Within HSE06 hybrid DFT, Cu3Zr5 (P4/mmm) is found to have a density of states within about 0.4 eV of the Fermi level of 0.657 states/eV per atom.
Ba6S5 (C2/m) was studied in PET-OMAD-S (machine-learned potential), where its formation energy equals -1.9 eV per atom.
The (110) surface of TiNiAl2 (P4/mmm) (6.0 Å film) was studied in HSE06 hybrid DFT, where its density of states within about 0.2 eV of the Fermi level equals 0.662 states/eV per atom.
Within r2SCAN meta-GGA, Zn2Ag3CuSi2S8 (C2) is found to have a volume of 20 Å³ per atom.
A (001)-oriented surface of calcium peroxide (Immm) (thickness t = 13.7 Å) was studied in DFT-LDA, where its calculated smallest direct gap equals 1.998 eV.
Within r2SCAN meta-GGA, neutral interstitial B in GaNb2N (P6_3/mmc) (relative to the pure elements, supercell of 32 atoms) (remark: doubtful: it relaxed to a cell whose proportions differ from the given one's by over 8%) is found to have a formation energy of 2.7 eV.
Within HSE06 hybrid DFT, Zn at the Si position in Ni3Mn2Si (P6_3/mmc) (1 of 6 replaced) is found to have a density of states within about 0.4 eV of the Fermi level of 0.331 states/eV per atom, a spin polarisation near the Fermi level of -4.98 %, a net spin moment of the cell of 56.2 μB and a largest spin moment on one atom of 4.253 μB.
Within DFT (PBEsol), a neutral native Mn interstitial in SrB2MnO6 (R-3) (40-atom supercell) is found to have a calculated widest gap near the Fermi level of 0.889 eV and a calculated gap between filled and empty levels of 0.054 eV.
A neutral Ti vacancy defect in V8Ti2GeSi5 (P1) (relative to the pure elements, supercell of 32 atoms) was studied in r2SCAN meta-GGA, where its formation energy equals 1.5 eV.
A neutral Co-on-Pt antisite (next to 4 Co, 6 Ni and 2 Pt) in Co2Pt3Ni4 (C2/m) (36-atom cell) was studied in r2SCAN meta-GGA, where its density of states within about 0.4 eV of the Fermi level equals 0.881 states/eV per atom, its spin polarisation near the Fermi level equals -67.09 %, its net spin moment of the cell equals 34.04 μB and its largest spin moment on one atom equals 2.076 μB.
A neutral Al antisite on the Ga site in AlGaS3 (R32) (40-atom supercell) was studied in r2SCAN meta-GGA, where its mean outward shift of the defect site's first shell of neighbours equals -0.029 Å and its largest shift of a host atom equals 0.040 Å.
Ac2Li6AsP3 (Cm) was studied in r2SCAN meta-GGA (remark: doubtful), where its electron effective mass equals 0.35 electron masses.
A (010)-oriented surface of Pt2YCa (Amm2) (thickness t = 9.6 Å) was studied in DFT (PBEsol), where its calculated band gap equals 0.0 eV.
A (110)-oriented surface of AlGa4In (C2/m) (thickness t = 11.8 Å) was studied in DFT-LDA, where its work function equals 4.5 eV.
Within r2SCAN+D3(BJ), As at the Ge position in LiNbO3-type zinc metagermanate (R3c) (1 of 8 replaced) is found to have a substitution energy of 3.1 eV.
Within OFR2, a neutral Mg antisite on the Ca site in RhMg4Ca (Pmma) (24-atom supercell) is found to have a density of states within about 0.4 eV of the Fermi level of 0.513 states/eV per atom.
Within r2SCAN meta-GGA, O at the F position (site 1 of 3) in VZnF5 (C2/c) (5% O-doped) is found to have a calculated gap between filled and empty levels of 0.780 eV.
Within DSH, vanadium at the W position in WMg3O6 (P2_1/c) (1 of 4 replaced) is found to have a calculated widest gap near the Fermi level of 2.597 eV, a net spin moment of the cell of 1 μB and a largest spin moment on one atom of 0.336 μB.
MgSr4Ba5 (P4/mmm) was studied in BEEF-vdW, where its density of states within about 0.2 eV of the Fermi level equals 1.475 states/eV per atom.
Within HSE06 hybrid DFT, U2O2Te (I4/mmm) (remark: doubtful) is found to have a calculated band gap of 0.0 eV.
Within r2SCAN meta-GGA, N at the C position (site 1 of 3) in Ge7Si4C3 (Cm) (1 of 9 replaced) is found to have a lattice constant a of 6.375 Å, a lattice constant b of 3.602 Å, a lattice constant c of 20.94 Å, a mean distance from the doped site to its nearest neighbour of 1.744 Å and a change in volume per atom of -0.561 %.
Ga substituting for In in Hf10In3Sb3 (P-62m) (1 in 6) was studied in r2SCAN meta-GGA, where its substitution energy equals -0.8 eV.
Within WC, neutral interstitial He in WMnBaO6 (P312) (relative to the pure elements, supercell of 27 atoms) (remark: doubtful: it includes the strain energy of another functional's geometry) is found to have a formation energy of 0.4 eV.
A (001)-oriented surface of SmKF4 (Pnma) (thickness t = 15.3 Å) was studied in DFT (PBEsol), where its magnetic moment equals 0.8 μB per atom.
Within PET-OMAD-S (machine-learned potential), W6V5Ti (Immm) (remark: without LO-TO splitting) is found to have a highest zone-center phonon of 297 cm⁻¹.
A (100)-oriented surface of Al3CuNd (I4mm) (thickness t = 4.2 Å) was studied in MACE-MPA-0 (machine-learned potential), where its surface energy equals 1.2 J/m².
A (100)-oriented surface of Pt2CaGeSi (P4/nmm) (thickness t = 6.4 Å) was studied in r2SCAN meta-GGA, where its work function equals 4.1 eV.
NiPd7Cu2 (Amm2) was studied in HSE06 hybrid DFT, where its density of states within about 0.4 eV of the Fermi level equals 0.439 states/eV per atom, its spin polarisation near the Fermi level equals -41.83 % and its largest spin moment on one atom equals 1.481 μB.
Within HSE06 hybrid DFT, CoSnF6 (R-3) is found to have a calculated band gap of 3.7 eV.
Within HSE06 hybrid DFT, Na at the Rb position in rubidium copper trifluoride (Cmmm) (1 of 6 replaced) is found to have a density of states within about 0.4 eV of the Fermi level of 0.154 states/eV per atom.
The (010) surface of TiNb2Mo3 (Cmm2) (4.5 Å film) was studied in DFT-LDA, where its work function equals 4.3 eV.
Within r2SCAN+SOC, a neutral Pt vacancy defect (10-fold site) in Zn6Pt4La (P-6m2) (33-atom supercell) is found to have a density of states within about 0.4 eV of the Fermi level of 0.356 states/eV per atom.